c-BN, sulfur replacing nitrogen (S_N), net charge +1 e / DFT-r2SCAN (remark: such values missed their lab check, which had only other elements) / initial-state chemical shift of the B 1s binding energy with respect to the defect-free host, averaged over 4 atoms located 1.8 Å from the center of the defect 0.74 eV